Relaxed structures from a DFT study of a free-standing 1.36 nm diameter [010] nanowire of TiSi (Pnma); 36 atoms per repeat

They can include metastable forms, forms that only their symmetry keeps from distorting, and reference structures, such as a clean host or a free molecule. Many lattices were held, and may come from another functional.

A wire (18 Si and 18 Ti atoms), relaxed in PBEsol:
36
Lattice="3.633 0 0 0 24.4 0 0 -12.2 21.131" pbc="T F F"
Ti 0.908 5.78 4.385
Ti 2.725 7.974 5.118
Ti 2.725 3.201 5.363
Si 2.725 10.636 5.8
Si 2.725 5.724 6.052
Si 0.908 9.222 6.386
Si 0.908 4.365 6.572
Ti 0.908 2.044 7.3
Ti 0.908 6.878 7.387
Ti 0.908 11.579 7.496
Ti 2.725 9.271 8.26
Ti 2.725 4.334 8.358
Si 2.725 1.651 9.096
Si 2.725 6.761 9.183
Si 2.725 11.737 9.155
Si 0.908 3.211 9.713
Si 0.908 8.219 9.733
Ti 0.908 10.614 10.501
Ti 0.908 5.645 10.563
Ti 0.908 0.849 10.798
Ti 2.725 3.157 11.504
Ti 2.725 8.168 11.527
Si 2.725 5.761 12.348
Si 2.725 0.713 12.457
Si 2.725 10.802 12.509
Si 0.908 4.33 12.915
Si 0.908 9.355 12.887
Ti 0.908 1.945 13.702
Ti 0.908 6.889 13.726
Ti 2.725 9.232 14.613
Ti 2.725 4.345 14.697
Si 2.725 1.713 15.598
Si 2.725 6.796 15.557
Si 0.908 3.044 16.238
Si 0.908 8.148 16.237
Ti 0.908 5.508 16.625

A wire (18 Si and 18 Ti atoms), relaxed in r2SCAN:
36
Lattice="3.633 0 0 0 24.4 0 0 -12.2 21.131" pbc="T F F"
Ti 0.908 5.822 4.308
Ti 2.725 7.99 5.066
Ti 2.725 3.135 5.333
Si 2.725 10.665 5.759
Si 2.725 5.707 5.983
Si 0.908 9.253 6.342
Si 0.908 4.353 6.502
Ti 0.908 2.021 7.277
Ti 0.908 6.882 7.344
Ti 0.908 11.613 7.474
Ti 2.725 9.291 8.236
Ti 2.725 4.327 8.317
Si 2.725 1.624 9.077
Si 2.725 11.774 9.146
Si 2.725 6.768 9.163
Si 0.908 3.192 9.691
Si 0.908 8.222 9.72
Ti 0.908 10.634 10.508
Ti 0.908 5.635 10.56
Ti 0.908 0.819 10.792
Ti 2.725 3.137 11.497
Ti 2.725 8.165 11.535
Si 2.725 5.744 12.365
Si 2.725 0.684 12.463
Si 2.725 10.812 12.548
Si 0.908 4.308 12.94
Si 0.908 9.369 12.907
Ti 0.908 1.903 13.754
Ti 0.908 6.883 13.761
Ti 2.725 9.245 14.647
Ti 2.725 4.35 14.742
Si 2.725 6.818 15.621
Si 2.725 1.729 15.687
Si 0.908 3.043 16.315
Si 0.908 8.165 16.291
Ti 0.908 5.516 16.687

A wire (18 Si and 18 Ti atoms, spin-polarized), relaxed in r2SCAN:
36
Lattice="3.633 0 0 0 24.4 0 0 -12.2 21.131" pbc="T F F"
Ti 0.908 5.769 4.266
Ti 2.725 8.015 5.094
Ti 2.725 3.115 5.331
Si 2.725 10.681 5.751
Si 2.725 5.699 5.968
Si 0.908 9.287 6.35
Si 0.908 4.342 6.52
Ti 0.908 1.997 7.304
Ti 0.908 6.887 7.322
Ti 0.908 11.633 7.476
Ti 2.725 9.303 8.242
Ti 2.725 4.33 8.321
Si 2.725 1.612 9.114
Si 2.725 6.772 9.144
Si 2.725 11.785 9.148
Si 0.908 3.2 9.709
Si 0.908 8.222 9.713
Ti 0.908 5.645 10.548
Ti 0.908 10.633 10.508
Ti 0.908 0.816 10.809
Ti 2.725 3.14 11.516
Ti 2.725 8.173 11.522
Si 2.725 5.75 12.359
Si 2.725 0.683 12.481
Si 2.725 10.817 12.542
Si 0.908 4.325 12.931
Si 0.908 9.378 12.907
Ti 0.908 1.926 13.743
Ti 0.908 6.895 13.75
Ti 2.725 9.233 14.647
Ti 2.725 4.352 14.734
Si 2.725 6.816 15.602
Si 2.725 1.709 15.687
Si 0.908 3.013 16.31
Si 0.908 8.159 16.299
Ti 0.908 5.492 16.688
